Relaxed structures from a DFT study of interstitial N at the Si core of the Lomer edge dislocation in SiC (F-43m)

They can include metastable forms and reference structures, such as a clean host or a free molecule. Learned potentials proposed many of the starting structures, and made any amorphous part.

The defect in the dipole's cell (C280NSi280, charge +1), relaxed in r2SCAN with forces of up to 0.22 eV/Å left:
561
Lattice="15.3561 -15.482 -1.5404 15.3562 15.482 1.5401 0 0 12.3218" pbc="T T T"
Si 15.298 -13.823 -0.001
C 13.907 -12.651 -0.001
C 16.952 -12.723 -0.001
Si 15.739 -9.394 0
Si 18.812 -9.436 0.003
Si 12.732 -9.316 0
Si 9.727 -9.203 0
C 14.272 -8.261 0
C 17.307 -8.3 0.001
C 20.42 -8.343 0.001
C 8.187 -8.189 -0.001
C 11.268 -8.202 0
Si 6.651 -5.154 -0.001
Si 9.727 -5.156 -0.001
Si 12.74 -5.073 0
Si 15.741 -4.995 0.001
Si 18.826 -4.947 0.001
Si 21.969 -4.876 0
Si 25.121 -4.877 0
C 8.19 -4.167 -0.002
C 11.202 -4.057 -0.001
C 5.181 -4.048 -0.002
C 14.179 -3.917 0.002
C 17.225 -3.865 0.001
C 20.346 -3.792 0
C 26.746 -3.793 0
C 23.546 -3.694 0
Si 7.049 -1.016 0.001
Si 9.361 -1.038 0.008
Si 4.147 -0.69 0.004
Si 12.277 -0.731 0.021
Si 1.104 -0.589 0
Si 15.29 -0.599 0.001
Si 18.376 -0.521 0
Si 28.721 -0.518 -0.001
Si 21.559 -0.364 -0.001
Si 25.534 -0.364 -0.001
C 10.621 0.291 0.039
C 15.059 -14.907 1.54
Si 14.066 -11.563 1.539
Si 17.111 -11.631 1.54
C 18.751 -10.557 1.539
C 15.658 -10.487 1.539
C 12.674 -10.371 1.539
Si 8.187 -7.178 1.539
Si 11.271 -7.183 1.54
Si 14.286 -7.195 1.54
Si 17.323 -7.191 1.541
Si 20.431 -7.195 1.543
Si 23.543 -7.202 1.543
C 6.641 -6.168 1.539
C 9.734 -6.17 1.539
C 12.779 -6.117 1.54
C 15.791 -6.085 1.541
C 18.868 -6.074 1.541
C 21.989 -6.036 1.54
Si 8.19 -3.167 1.54
Si 5.253 -3.009 1.539
Si 11.135 -3.025 1.544
Si 14.066 -2.841 1.547
Si 17.112 -2.765 1.541
Si 20.265 -2.667 1.54
Si 26.828 -2.667 1.54
Si 23.546 -2.536 1.54
C 9.617 -2.053 1.544
C 6.773 -2.035 1.536
C 3.919 -1.761 1.543
C 15.485 -1.682 1.542
C 18.573 -1.616 1.54
C 28.521 -1.614 1.54
C 21.779 -1.481 1.54
C 25.313 -1.481 1.54
Si 6.193 1.44 1.528
Si 10.226 1.401 1.526
Si 3.02 1.593 1.539
Si 13.366 1.581 1.538
Si 16.438 1.656 1.539
Si 19.449 1.757 1.539
Si 27.641 1.758 1.539
Si 22.257 2.087 1.539
Si 24.832 2.087 1.539
C 8.145 2.435 1.49
C 4.753 2.662 1.538
C 11.626 2.651 1.539
C 14.781 2.754 1.539
C 17.826 2.83 1.54
C 20.705 3.051 1.54
C 26.384 3.051 1.539
C 23.544 3.325 1.539
Si 12.91 6.037 1.54
Si 15.99 6.086 1.54
Si 18.998 6.166 1.54
Si 22.003 6.279 1.54
C 8.183 7.111 1.539
C 11.3 7.125 1.538
C 14.419 7.175 1.539
C 17.457 7.221 1.54
C 20.462 7.28 1.54
Si 18.999 10.416 1.539
Si 12.908 10.533 1.54
Si 15.997 10.492 1.54
C 14.511 11.619 1.54
C 17.563 11.575 1.54
C 12.479 -1.788 1.555
Si 6.601 5.975 1.557
Si 9.756 5.958 1.551
Si 15.304 -13.821 3.08
C 13.911 -12.651 3.08
C 16.961 -12.724 3.08
Si 15.742 -9.396 3.079
Si 18.82 -9.439 3.08
Si 12.734 -9.317 3.08
Si 9.727 -9.204 3.08
C 14.275 -8.263 3.079
C 17.311 -8.304 3.08
C 20.428 -8.35 3.08
C 8.187 -8.19 3.079
C 11.268 -8.203 3.079
Si 6.65 -5.155 3.08
Si 9.725 -5.158 3.08
Si 12.739 -5.075 3.082
Si 15.74 -4.995 3.082
Si 18.825 -4.947 3.08
Si 21.969 -4.876 3.08
Si 25.121 -4.878 3.08
C 8.188 -4.169 3.08
C 5.179 -4.051 3.079
C 11.202 -4.062 3.083
C 14.176 -3.917 3.085
C 17.223 -3.864 3.081
C 20.345 -3.792 3.08
C 26.746 -3.793 3.08
C 23.546 -3.694 3.08
Si 7.04 -1.03 3.077
Si 9.344 -1.043 3.078
Si 4.168 -0.678 3.079
Si 12.22 -0.694 3.082
Si 1.114 -0.586 3.08
Si 15.268 -0.593 3.08
Si 18.367 -0.519 3.08
Si 28.725 -0.517 3.08
Si 21.557 -0.364 3.08
Si 25.535 -0.363 3.08
C 5.894 0.386 3.075
C 10.491 0.372 3.082
C 2.789 0.515 3.08
C 13.591 0.506 3.081
C 16.676 0.572 3.08
C 19.769 0.672 3.08
C 27.321 0.673 3.08
C 22.727 1.07 3.08
C 24.362 1.07 3.08
Si 8.177 3.594 3.079
Si 4.891 3.765 3.081
Si 11.48 3.758 3.081
Si 14.619 3.847 3.08
Si 17.665 3.918 3.08
Si 20.612 4.102 3.08
Si 26.475 4.103 3.08
Si 23.544 4.29 3.08
C 6.586 4.791 3.079
C 9.779 4.779 3.076
C 12.976 4.918 3.079
C 16.072 4.993 3.08
C 19.057 5.111 3.08
C 22.014 5.273 3.08
C 25.073 5.273 3.08
Si 11.297 8.279 3.082
Si 14.408 8.288 3.08
Si 17.447 8.29 3.08
Si 20.461 8.301 3.079
C 9.743 9.444 3.08
C 12.863 9.403 3.08
C 15.942 9.399 3.08
C 18.955 9.37 3.079
Si 14.627 12.721 3.08
Si 17.682 12.657 3.082
C 16.257 13.808 3.081
C 15.059 -14.907 4.62
Si 14.066 -11.563 4.62
Si 17.111 -11.631 4.619
C 18.751 -10.557 4.619
C 15.658 -10.487 4.62
C 12.674 -10.371 4.62
Si 8.186 -7.179 4.62
Si 11.27 -7.184 4.62
Si 14.287 -7.197 4.619
Si 17.324 -7.192 4.619
Si 20.43 -7.195 4.616
Si 23.543 -7.202 4.617
C 6.641 -6.17 4.62
C 9.733 -6.172 4.62
C 12.779 -6.12 4.62
C 15.792 -6.087 4.619
C 18.868 -6.074 4.619
C 21.989 -6.036 4.619
Si 8.188 -3.167 4.62
Si 5.252 -3.01 4.62
Si 11.128 -3.02 4.62
Si 14.053 -2.832 4.62
Si 17.107 -2.763 4.62
Si 20.263 -2.666 4.62
Si 26.828 -2.667 4.62
Si 23.546 -2.536 4.62
C 6.773 -2.036 4.62
C 9.61 -2.045 4.62
C 3.927 -1.755 4.62
C 12.456 -1.767 4.62
C 15.475 -1.677 4.62
C 18.568 -1.615 4.62
C 28.523 -1.614 4.62
C 21.777 -1.481 4.62
C 25.314 -1.481 4.62
Si 6.221 1.438 4.62
Si 10.155 1.431 4.62
Si 3.035 1.597 4.62
Si 13.342 1.59 4.62
Si 16.429 1.658 4.62
Si 19.446 1.758 4.62
Si 27.644 1.759 4.62
Si 22.256 2.087 4.62
Si 24.832 2.087 4.62
C 8.181 2.408 4.62
C 4.771 2.659 4.62
C 11.602 2.652 4.62
C 14.771 2.754 4.62
C 17.821 2.83 4.62
C 20.703 3.05 4.62
C 26.385 3.051 4.62
C 23.544 3.324 4.62
Si 9.754 5.947 4.621
Si 6.614 5.956 4.62
Si 12.909 6.038 4.62
Si 15.989 6.086 4.62
Si 18.997 6.166 4.62
Si 22.003 6.279 4.62
C 8.187 7.109 4.62
C 11.299 7.124 4.62
C 14.419 7.175 4.62
C 17.457 7.22 4.62
C 20.462 7.28 4.62
Si 18.998 10.415 4.62
Si 12.908 10.532 4.62
Si 15.997 10.492 4.621
C 14.512 11.619 4.621
C 17.563 11.575 4.621
Si 15.298 -13.823 6.16
C 13.907 -12.651 6.16
C 16.952 -12.723 6.16
Si 15.739 -9.394 6.159
Si 18.812 -9.436 6.156
Si 12.732 -9.316 6.16
Si 9.726 -9.203 6.16
C 14.272 -8.262 6.16
C 17.307 -8.301 6.159
C 20.42 -8.343 6.157
C 8.186 -8.189 6.16
C 11.267 -8.203 6.16
Si 6.65 -5.156 6.16
Si 9.725 -5.158 6.16
Si 12.739 -5.076 6.158
Si 15.739 -4.995 6.157
Si 18.824 -4.947 6.158
Si 21.968 -4.876 6.159
Si 25.121 -4.877 6.159
C 8.187 -4.169 6.16
C 5.179 -4.051 6.16
C 11.202 -4.062 6.157
C 14.176 -3.918 6.155
C 17.223 -3.865 6.159
C 20.345 -3.792 6.159
C 26.746 -3.793 6.16
C 23.545 -3.694 6.16
Si 7.04 -1.03 6.163
Si 9.344 -1.043 6.162
Si 4.168 -0.678 6.16
Si 12.22 -0.694 6.159
Si 1.114 -0.586 6.16
Si 15.268 -0.593 6.16
Si 18.367 -0.519 6.16
Si 28.725 -0.517 6.16
Si 21.557 -0.364 6.16
Si 25.535 -0.363 6.16
C 5.894 0.386 6.163
C 10.491 0.372 6.159
C 2.789 0.515 6.16
C 13.591 0.506 6.16
C 16.676 0.572 6.16
C 19.769 0.672 6.16
C 27.321 0.673 6.16
C 22.727 1.07 6.16
C 24.362 1.07 6.16
Si 8.177 3.594 6.163
Si 4.891 3.765 6.159
Si 11.479 3.757 6.16
Si 14.619 3.847 6.16
Si 17.665 3.918 6.16
Si 20.612 4.103 6.16
Si 26.475 4.103 6.16
Si 23.544 4.29 6.16
C 6.586 4.791 6.161
C 9.779 4.779 6.165
C 12.975 4.918 6.161
C 16.072 4.993 6.16
C 19.057 5.111 6.16
C 22.014 5.273 6.16
C 25.072 5.273 6.16
Si 11.297 8.278 6.159
Si 14.407 8.288 6.16
Si 17.446 8.289 6.16
Si 20.46 8.3 6.16
C 9.743 9.444 6.16
C 12.862 9.403 6.161
C 15.942 9.398 6.16
C 18.955 9.369 6.16
Si 14.629 12.721 6.16
Si 17.686 12.66 6.16
C 16.261 13.81 6.16
C 15.049 -14.909 7.7
Si 14.059 -11.563 7.701
Si 17.095 -11.631 7.7
C 15.649 -10.484 7.7
C 18.734 -10.548 7.698
C 12.67 -10.37 7.7
Si 8.187 -7.178 7.701
Si 11.27 -7.183 7.7
Si 14.285 -7.195 7.7
Si 17.322 -7.191 7.699
Si 20.427 -7.191 7.698
Si 23.541 -7.197 7.698
C 6.641 -6.168 7.701
C 9.733 -6.17 7.701
C 12.778 -6.117 7.7
C 15.79 -6.084 7.699
C 18.866 -6.073 7.699
C 21.987 -6.034 7.699
Si 8.19 -3.167 7.7
Si 5.252 -3.009 7.701
Si 11.135 -3.025 7.697
Si 14.065 -2.841 7.693
Si 17.112 -2.765 7.699
Si 20.265 -2.667 7.7
Si 26.827 -2.667 7.7
Si 23.546 -2.536 7.7
C 9.616 -2.052 7.697
C 6.773 -2.035 7.704
C 3.919 -1.762 7.696
C 12.479 -1.788 7.685
C 15.485 -1.682 7.698
C 18.573 -1.616 7.7
C 28.521 -1.614 7.7
C 21.779 -1.482 7.7
C 25.313 -1.481 7.7
Si 6.193 1.44 7.71
Si 10.223 1.403 7.715
Si 3.02 1.593 7.701
Si 13.365 1.581 7.702
Si 16.438 1.656 7.701
Si 19.449 1.757 7.701
Si 27.641 1.758 7.7
Si 22.257 2.087 7.7
Si 24.832 2.088 7.7
C 8.144 2.435 7.75
C 4.753 2.662 7.701
C 11.624 2.651 7.702
C 14.78 2.754 7.701
C 17.825 2.83 7.7
C 20.705 3.051 7.7
C 26.384 3.051 7.7
C 23.544 3.325 7.7
Si 6.6 5.974 7.683
Si 9.755 5.956 7.691
Si 12.909 6.037 7.701
Si 15.99 6.086 7.7
Si 18.998 6.166 7.7
Si 22.003 6.279 7.7
C 8.183 7.11 7.701
C 11.299 7.125 7.703
C 14.418 7.175 7.701
C 17.457 7.221 7.7
C 20.462 7.28 7.7
Si 18.998 10.415 7.7
Si 12.908 10.532 7.7
Si 15.997 10.492 7.7
C 14.512 11.619 7.7
C 17.563 11.575 7.699
Si 15.282 -13.822 9.241
C 13.895 -12.651 9.241
C 16.918 -12.723 9.24
Si 15.736 -9.393 9.241
Si 18.808 -9.433 9.24
Si 12.731 -9.316 9.241
Si 9.726 -9.203 9.241
C 14.271 -8.261 9.241
C 17.304 -8.299 9.24
C 20.416 -8.338 9.24
C 8.187 -8.189 9.241
C 11.267 -8.202 9.241
Si 6.651 -5.154 9.242
Si 9.726 -5.156 9.241
Si 12.739 -5.073 9.241
Si 15.74 -4.995 9.24
Si 18.825 -4.947 9.24
Si 21.969 -4.876 9.24
Si 25.121 -4.877 9.24
C 8.19 -4.167 9.242
C 11.202 -4.057 9.241
C 5.181 -4.048 9.242
C 14.178 -3.917 9.238
C 17.225 -3.865 9.24
C 20.346 -3.792 9.24
C 26.745 -3.793 9.24
C 23.545 -3.694 9.24
Si 7.048 -1.016 9.239
Si 9.36 -1.038 9.233
Si 4.146 -0.69 9.235
Si 12.276 -0.731 9.22
Si 1.104 -0.589 9.24
Si 15.289 -0.599 9.239
Si 18.375 -0.521 9.24
Si 28.72 -0.518 9.24
Si 21.559 -0.364 9.24
Si 25.533 -0.364 9.24
C 10.619 0.292 9.202
C 5.844 0.363 9.234
C 2.77 0.509 9.24
C 13.63 0.491 9.238
C 16.693 0.568 9.24
C 19.776 0.671 9.24
C 27.317 0.672 9.24
C 22.729 1.07 9.24
C 24.362 1.07 9.241
Si 8.133 3.735 9.172
Si 11.496 3.739 9.243
Si 4.848 3.764 9.237
Si 14.627 3.845 9.241
Si 17.669 3.918 9.241
Si 20.613 4.103 9.241
Si 26.473 4.103 9.241
Si 23.543 4.29 9.241
C 6.55 4.819 9.243
C 12.976 4.917 9.243
C 16.075 4.994 9.241
C 19.058 5.112 9.241
C 22.015 5.274 9.241
C 25.071 5.274 9.241
Si 11.297 8.281 9.24
Si 14.407 8.289 9.241
Si 17.447 8.29 9.241
Si 20.461 8.301 9.241
C 9.742 9.445 9.24
C 12.863 9.404 9.241
C 15.942 9.399 9.24
C 18.955 9.37 9.241
Si 14.627 12.721 9.24
Si 17.682 12.657 9.238
C 16.257 13.808 9.239
C 9.776 4.779 9.255
C 15.049 -14.909 10.781
Si 14.06 -11.563 10.781
Si 17.095 -11.631 10.781
C 15.649 -10.484 10.782
C 18.734 -10.548 10.782
C 12.67 -10.37 10.781
Si 8.187 -7.178 10.781
Si 11.271 -7.183 10.781
Si 14.285 -7.194 10.781
Si 17.322 -7.19 10.782
Si 20.428 -7.191 10.783
Si 23.541 -7.197 10.782
C 6.642 -6.169 10.781
C 9.734 -6.17 10.781
C 12.779 -6.116 10.781
C 15.79 -6.084 10.781
C 18.866 -6.073 10.782
C 21.988 -6.034 10.781
Si 8.192 -3.162 10.781
Si 5.256 -3.003 10.781
Si 11.136 -3.016 10.781
Si 14.068 -2.841 10.781
Si 17.115 -2.766 10.781
Si 20.267 -2.667 10.781
Si 26.827 -2.667 10.781
Si 23.546 -2.536 10.781
C 6.782 -2.025 10.781
C 9.613 -2.038 10.781
C 3.918 -1.761 10.781
C 12.484 -1.784 10.781
C 15.491 -1.684 10.781
C 18.576 -1.617 10.781
C 28.52 -1.615 10.781
C 21.78 -1.482 10.781
C 25.313 -1.481 10.781
Si 10.463 1.25 10.782
Si 6.005 1.417 10.779
N 8.74 1.462 10.784
Si 2.973 1.595 10.781
Si 13.415 1.57 10.781
Si 16.453 1.654 10.781
Si 19.454 1.757 10.781
Si 27.636 1.758 10.781
Si 22.258 2.087 10.781
Si 24.831 2.088 10.781
C 7.793 2.326 10.764
C 11.689 2.63 10.781
C 4.65 2.667 10.78
C 14.808 2.753 10.781
C 17.835 2.83 10.781
C 20.708 3.051 10.781
C 26.38 3.052 10.781
C 23.544 3.325 10.781
Si 6.595 5.989 10.78
Si 9.752 5.967 10.78
Si 12.909 6.038 10.781
Si 15.99 6.087 10.781
Si 18.998 6.166 10.781
Si 22.003 6.279 10.781
C 8.181 7.117 10.781
C 11.299 7.127 10.781
C 14.418 7.176 10.781
C 17.457 7.221 10.781
C 20.462 7.28 10.781
Si 18.998 10.416 10.782
Si 12.908 10.533 10.781
Si 15.997 10.492 10.781
C 14.511 11.619 10.781
C 17.563 11.575 10.78
C 5.846 0.365 12.325
C 2.77 0.509 12.322
C 13.63 0.491 12.324
C 16.693 0.568 12.322
C 19.776 0.671 12.321
C 27.317 0.672 12.321
C 22.729 1.07 12.321
C 24.362 1.07 12.321
Si 11.498 3.738 12.32
Si 4.848 3.762 12.324
Si 14.628 3.845 12.321
Si 17.669 3.918 12.321
Si 20.614 4.103 12.321
Si 26.473 4.103 12.321
Si 23.543 4.29 12.321
C 6.552 4.816 12.316
C 9.776 4.779 12.308
C 12.976 4.917 12.319
C 16.075 4.994 12.321
C 19.059 5.112 12.321
C 22.015 5.274 12.321
C 25.071 5.274 12.321
Si 11.297 8.282 12.322
Si 14.408 8.289 12.321
Si 17.447 8.29 12.321
Si 20.461 8.301 12.321
C 9.742 9.445 12.322
C 12.863 9.404 12.321
C 15.942 9.399 12.321
C 18.955 9.37 12.321
Si 14.626 12.72 12.321
Si 17.681 12.657 12.321
C 16.255 13.807 12.321
Si 8.137 3.74 12.402
